[PBEsol] orthorhombic AgCuO (Cmcm), -3% biaxial strain in the (100) plane: longest O bond length in the first coordination shell = 1.815 Å, εzz (z normal to the (100) plane) = 3.388 %
[PBEsol] monoclinic SnGe2SiO8 (C2/m), -0.5% uniaxial strain along [001]: longest O bond length in the first coordination shell = 2.037 Å, mean transverse strain ε_trans = 0.175 %
[PBEsol] Hf2TaGeO8 (Pmm2), at 1.5 GPa: longest O bond length in the first coordination shell = 2.637 Å, relative volume change = -0.859 %
[r2SCAN] orthorhombic TiWO5 (Pmn21), +1.2% biaxial strain in the (001) plane: longest O bond length in the first coordination shell = 2.011 Å, εzz (z normal to the (001) plane) = -0.963 %
[PBEsol] orthorhombic diniobium pentoxide (Nb2O5) (Cmmm), +1.6% uniaxial strain along [100]: longest O bond length in the first coordination shell = 2.194 Å, mean transverse strain ε_trans = -0.471 %
[PBE] monoclinic sodium ferrite (NaFeO2) (C2/m), +0.75% biaxial strain in the (001) plane: longest O bond length in the first coordination shell = 2.116 Å, εzz (z normal to the (001) plane) = -0.398 %
[PBEsol] monoclinic Pb3ZrTi2O9 (Pm), +2.4% biaxial strain in the (001) plane: longest O bond length in the first coordination shell = 2.235 Å, εzz (z normal to the (001) plane) = -1.660 %
[PBEsol] orthorhombic Mg2Zn3O5 (Imm2), +1% uniaxial strain along [100]: longest O bond length in the first coordination shell = 1.986 Å, mean transverse strain ε_trans = -0.368 %